Compound & Space group & Case & Theory & Remark & Diffusion activation energy at the equilibrium vacancy concentration under Ru-rich conditions [eV] & Diffusion activation energy at the equilibrium vacancy concentration under Ti-rich conditions [eV] \\
\hline
RuTi & Pm$\bar{3}$m & vacancy-mediated migration of zirconium, Zr_Ru + V_Ru start, lowest-energy pair with Zr on the Ti site, rich limits from the elemental phases or spontaneous vacancy formation, competing phases ignored & optB86b-vdW on r2SCAN geometries & the same calculation in r2SCAN missed its lab check; a structure wasn't relaxed in its final electronic state; may not be converged with the cell's size; an upper bound; diffusion in real samples may be far faster & 6.53 & 5.00 \\